DFT results

Formula  Space group  System  Functional  Remark  Result
amorphous SiO₂ surface with an OH density of 4.1 nm⁻²  -  tris(acetylacetonato)ruthenium adsorbed on a full inhibitor layer of (dimethylamino)trimethylsilane (bound by SiMe3(NMe2) + H* → SiC3H9* + C2H7N; 2.8 per nm²), less one molecule per cell,, 1.45 nm² supercell  r2SCAN+rVV10  not checked against measurements; crowded by its periodic images; one patch of a glass that a learned potential made; the slab has a lower form  adsorption energy of the intact molecule, negative when bound -0.84 eV
4H-silicon carbide  P6₃mc, No. 186  vanadium substituting for Si, 4H polytype, quasi-cubic (k) Si site, charge -1, 2 unpaired electrons, no free-carrier scattering, 1e20 defects/cm³, 300 K, relaxation-time approximation  PBEsol (partly with r2SCAN force constants) + T-matrix and Boltzmann transport  the same calculation in r2SCAN missed its lab check on dopants that give free carriers; the defect's scattering is probably a little low; leaves out scattering by the defect's spin or reorientation; from a small supercell, whose images affect the defect strongly; sensitive to a small gap between the defect's levels  frequency up to which the spectral thermal conductivity integrates to 50% of κ_lat 2.6 THz; phonon mean free path Λ corresponding to a normalized cumulative thermal conductivity of 50% 1200 nm
gaseous RuO2(OH)2  -  name: dihydroxodioxoruthenium  binary-encounter-Bethe (BEB) theory on Hartree-Fock orbitals with an ωB97M-V threshold  not checked against measurements; its ionization threshold is unsure; Hartree-Fock's electronic state may differ from DFT's  total ionization cross section at an incident electron energy of 100 eV 9.61 Å²; total ionization cross section at an incident electron energy of 200 eV 8.52 Å²; total ionization cross section at an incident electron energy of 500 eV 5.47 Å²; total ionization cross section at an incident electron energy of 1000 eV 3.44 Å²
3-layer MoSe₂ with AbA BcB CbC stacking  -  stacking notation starts at the bottom, capitals mark anions  r2SCAN+rVV10  not checked against measurements  calculated band-gap energy 1.20 eV
wurtzite AlN:Hf with 12.5% cation-site substitution and 4.17% of cation sites vacant for charge compensation  -  fully relaxed, single Al₄₀Hf₆N₄₈ SQS  r2SCAN+rVV10  this method missed its lab check  electronic dielectric constant in the basal plane 4.59; ε∞,∥ 4.80
amorphous InGaZnO_x (In/Ga/Zn molar ratio 1/1/2)  -  O atom (bonded to 1 In, 1 Ga and 1 Zn; 2.62 Å from the defect) at interstitial H (charge -1; as a hydroxyl; nearest metals In at 2.5 Å, In at 2.6 Å, In at 2.8 Å, Zn at 2.8 Å and Ga at 3.0 Å)  DFT-r2SCAN  not checked against measurements; a learned potential made the glass; metals trap two of the electrons, and in HSE06 such forms are almost never as stable as charge +1; includes a lasting rearrangement of the glass; without the cell's charged background, about 0.2 eV higher per unit of positive charge; with the core hole its sign may differ  initial-state oxygen 1s core-electron binding energy minus its mean value in the film without defects -0.28 eV; initial-state ΔBE(O 1s) vs. the same atom without the defect 0.44 eV
unsupported 6-cation-layer slab model of the rutile (P42/mnm) SnO₂ (100) surface  -  2×1 periodicity, 2 × (oxygen exchanged for NH) on each of the two faces per 30 Å² cell  one-shot HSE06 on r2SCAN+rVV10 orbitals and geometries  not checked against measurements  E_surf (mean of both faces, relative to the crystal and free NH3 and H2O at 0 K) 1.70 J m-2; energy relative to the bulk rutile (P42/mnm) phase and free NH3 and H2O at 0 K 535.7 meV per cation; ΔE_rxn of the bare slab with NH₃, evolving H₂O, per O exchanged for NH (negative if exothermic) 0.333 eV
wurtzite-structure Al₀.₇₅Sc₀.₂₅N with 12.5% of its cation sites occupied by Y  -  unstressed, one Al₃₀Sc₁₂Y₆N₄₈ SQS, uniform polarity inversion across the flat-layer hexagonal state  r2SCAN+rVV10  this method missed its lab check; real films switch at far lower fields  Ec,int from the path's maximum slope, forward direction 15.2 MV/cm; backward intrinsic coercive field (maximum-slope estimate from the switching path) 15.3 MV/cm
bare (110)-oriented tantalum surface  -  ordered monolayer of the thiol C4H10S (R-SH → RS* + ½ H2, R = butyl), areal density 3.72 nm⁻², 2-molecule supercell  rev-vdW-DF2  not checked against measurements  per-molecule reaction energy ΔEr (from the uncoated surface and gaseous reactant, ΔEr < 0 favorable) -3.09 eV; area-normalised energy of reaction between the uncoated substrate and the vapour (negative when exothermic) -11.5 eV/nm²; bare-substrate work function 5.00 eV
diamond cubic Si  Fd-3m  Ga on Si's site next to a vacancy of Si, net spin 0 μB at charge +1 and 1 μB at charge 0  DFT-HSE06  such barriers missed their lab check, and real ones can be far lower  Marcus barrier for electron capture in charge state +1 0.80 eV; classical activation energy for hole capture at charge 0, from the CC diagram 0.03 eV; Eb (Marcus), hole capture, q = 0 0.01 eV
TiCl₄ adsorbed on the bare (111) surface of Ge in a (2×2) adatom plus rest-atom reconstruction  -  coverage 0.60 per nm², reacted: split into TiCl3 (on Ge) and Cl (on Ge), 1 Ti-Cl bond opened  RPBE-D3//r2SCAN+rVV10  the same calculation in r2SCAN+rVV10 missed its lab check; other products may be lower  adsorption energy with surface reaction, referenced to the gas-phase molecule (exothermic negative) -0.81 eV
reaction Ti(N(CH3)2)(NH)* → Ti(N(CH3)2)* + NH* on N/Ti-terminated TiN(100)  -  -  harmonic transition-state theory on optB88-vdW//rev-vdW-DF2  the same calculation in rev-vdW-DF2 missed its lab check on barriers; the saddle has no imaginary mode on a rigid slab  log10 k_fwd (s⁻¹) at 200 °C -14.9; log10 k_fwd (s⁻¹) at 300 °C -10.0; log10 k_fwd (s⁻¹) at 400 °C -6.6; log₁₀(k_−1/s⁻¹), reverse step, per site with θ = 1 for each reacting adsorbate, T = 300 °C 10.4
short-circuited ZrB₂/wz-Al₀.₆₇Sc₀.₃₃N/ZrB₂ heterostructure (Zr-terminated electrodes, all layers (0001)-oriented)  -  8 cation planes thick, ordered alloy with zigzag chains of the rarer cation, AlB2-type ZrB2 strained to fit the film, abrupt single-domain model, at the interface that the polarization points toward  r2SCAN+rVV10  not checked against measurements  areal density of N(film)–Zr(electrode) contacts 3.6 per nm²; minimum d(N–Zr) across the interface (film N, electrode Zr) 2.89 angstrom; mean contact distance d(N_film–Zr_electrode) 2.89 angstrom; areal density of Al(film)–Zr(electrode) contacts 21.7 per nm²; minimum d(Al–Zr) across the interface (film Al, electrode Zr) 2.99 angstrom; mean contact distance d(Al_film–Zr_electrode) 3.00 angstrom
gaseous Mg(EtCp)2  -  name: bis(ethylcyclopentadienyl)magnesium  ωB97M-V//ωB97X-D3(BJ)  not checked against measurements  IP_vert 7.82 eV; adiabatic ionization potential 7.56 eV
gaseous InH2F  -  -  r2SCAN+rVV10  -  ΔE_dim per dimer, negative when the dimer is bound -2.16 eV
free-standing (100) slab of nonpolar orthorhombic (Pbcn) Hf₀.₅Zr₀.₅O₂ with 2 cation layers  -  Miller indices referred to a 4.9 × 5.7 × 5.2 Å cell, alternating Hf and Zr planes, clean surface  r2SCAN+rVV10  not checked against measurements; the film left that phase as it relaxed, and what it became depends on the search  ⟨q_Bader⟩ of cations in cation layer 1 (surface layer = 1, average of both faces) 2.61 e
2H-WS2  P63/mmc  Pb on W's site, with the pure elements as reservoirs  rev-vdW-DF2 with HSE06 band edges  not checked against measurements  formation energy for EF in the middle of the band gap 6.38 eV; most stable charge state with the Fermi level at midgap -1 e
perovskite (SrTiO₃)_4 containing 1 substitutional Ba at Sr positions  -  (001)-oriented film under +2% biaxial strain, space group Pm, pseudocubic axes with a ≤ b  DFT-PBEsol  not checked against measurements; functionals give different space groups; for one orientation of the dopants; the cell is polar, so this may be a frozen ferroelectric's response; omits the quantum motion that keeps real SrTiO3 non-polar; includes local shifts around the defects  ionic polarisation (point-charge model, formal valences) 27.5 μC/cm2
the reaction CH2OH* → HCHO* + H* on Si-terminated MnP-type RhSi(011) (axes b < a < c)  -  -  RPBE//rev-vdW-DF2  not checked against measurements  reaction energy with each species adsorbed separately -0.21 eV
otherwise H-passivated Ge(001)-2×1 surface  -  reaction BH3(g) → BH2* + H* (dissociative adsorption; BH2 goes to the Sn atom and H to the Ge atom) at the two atoms of one dimer (bare Ge and bare Sn), 2.56 nm² surface cell  HSE06-D3(BJ)//r2SCAN+rVV10  r2SCAN+rVV10 missed its lab check on barriers  Ea from the adsorbed state 0.20 eV; ETS − E(separated reactants) -1.06 eV; activation energy of the reverse reaction 0.39 eV
In-Ga-O in the amorphous phase (In:Ga at. ratio 1:5)  -  O atom (bonded to 1 In and 2 Ga; 2.70 Å from the defect) at an O vacancy (charge +2; the missing O was bonded to 4 Ga; nearest metals Ga at 2.2 Å, Ga at 2.2 Å, Ga at 2.5 Å, Ga at 2.7 Å and Ga at 3.5 Å)  DFT-r2SCAN  not checked against measurements; a learned potential made the glass; without the cell's charged background, about 0.2 eV higher per unit of positive charge; with the core hole its sign may differ  initial-state oxygen 1s core-electron binding energy minus its mean value in the film without defects -0.23 eV; initial-state ΔBE(O 1s) vs. the same atom without the defect 0.48 eV
the gas-phase dissociation WOCl4(NHMe2)⁺ (in loosely held pieces) → WCl4(NHMe2)⁺ + O  -  -  ωB97M-V//ωB97X-D3(BJ)  not checked against measurements  E_diss at 0 K 4.27 eV
gaseous Fe(CO)4(NCMe)  -  name: (acetonitrile)tetracarbonyliron  PBE0-D3(BJ)//ωB97X-D3(BJ)  not checked against measurements  VDE of the anionic complex of weakly interacting fragments 3.25 eV
the reaction N(CH3)3* → CH3N(CH2)CH3* + H* on Al-terminated RuAl(100)  -  -  harmonic transition-state theory on r2SCAN+rVV10//rev-vdW-DF2  the same calculation in rev-vdW-DF2 missed its lab check on barriers  log10 k_fwd (s⁻¹) at 200 °C -1.1; log10 k_fwd (s⁻¹) at 300 °C 1.3; log10 k_fwd (s⁻¹) at 400 °C 3.0; log₁₀(k_−1/s⁻¹), reverse step, per site with θ = 1 for each reacting adsorbate, T = 300 °C 1.9; log10 of the probability of reaction per surface impingement from the gas at 300 °C -6.9
gas-phase dissociation Ir(PMe3)⁺ → Ir⁺ + PMe3  -  -  ωB97M-V//ωB97X-D3(BJ)  not checked against measurements; a ground state's spin is unsure  E_diss at 0 K 4.87 eV
TiO₂ in the rutile structure with Zr occupying 1 of the Ti sites in 8 formula units  -  (110) film at -2% biaxial strain, space group Imm2  DD-PBE0 on r2SCAN+rVV10 geometries  not checked against measurements; for one orientation of the dopants  calculated band-gap energy 3.23 eV
the gas-phase reaction CuCl(CO) → CuCl + CO  -  -  a collision-limit estimate on CCSD(T)//PBE0-D3(BJ)  not checked against measurements  upper bound on log10(k∞/s⁻¹) at 200 °C -2.3; upper bound on log10(k∞/s⁻¹) at 300 °C 1.1; upper bound on log10(k∞/s⁻¹) at 400 °C 3.6
short-circuited thin-film capacitor of (001)-oriented P4mm BaTiO₃ contacted by the RuO₂ planes of two SrRuO₃(001) electrodes  -  17 cation planes thick, ending in BaO, cubic perovskite SrRuO3 strained to fit the film, abrupt single-domain model, with Ca in place of all the outermost cations at its top interface, polarized away from the top interface  RPBE on r2SCAN+rVV10 geometries  not checked against measurements; sensitive to spin; a band edge is near the Fermi level in r2SCAN+rVV10, so carriers may spill into the film  out-of-plane electric field in the film (negative when opposite to the polarization) -2.3 MV/cm
gas-phase reaction MoO2Br2 + H2 → MoO2HBr + HBr  -  -  r2SCAN-D4//PBE0-D3(BJ)  not checked against measurements  reaction enthalpy at 298 K 141.3 kJ mol⁻¹
hydroxylated monoclinic ZrO2(-111), with 2.3 terminal OH, 2.3 bridging OH and 2.3 H2O per nm²  -  reaction O-H* + SiMe3(NMe2) → O-SiMe3* + HNMe2 (first ligand exchange), 1.33 nm² cell  r2SCAN+rVV10  -  vacuum-referenced highest occupied level of the unreacted slab -6.65 eV; lowest unoccupied energy level of the starting slab with respect to vacuum -2.17 eV; E_HOMO (slab, vs. vacuum, after reaction, any gas product removed) -6.38 eV; lowest unoccupied orbital energy of the slab on the vacuum scale after the step, once any gaseous product has left -1.91 eV
Al (aluminum)  Fm-3m, No. 225  (111) cleavage with H occupying interstitial sites on the fracture plane, H on the relaxed fracture surface, cleaved across a 2.30 Å interplanar gap, 29.04 H atoms/nm² in the plane (2 per primitive planar cell), neutral supercell  DFT-r2SCAN  -  lower of the 2 distinct H Bader charges -0.01 e; q_Bader(H), higher of 2 distinct values 0.00 e; minimum H-H distance 0.742 angstrom
bare monoclinic HfO₂(001) substrate  -  ordered monolayer of the thiol C11H24S (R-SH → RS* + H*, R = undecyl, H* on a surface anion), areal density 2.53 nm⁻², 2-molecule supercell  rev-vdW-DF2  not checked against measurements; includes a rearrangement of the surface  per-molecule reaction energy ΔEr (from the uncoated surface and gaseous reactant, ΔEr < 0 favorable) -2.37 eV; area-normalised energy of reaction between the uncoated substrate and the vapour (negative when exothermic) -6.0 eV/nm²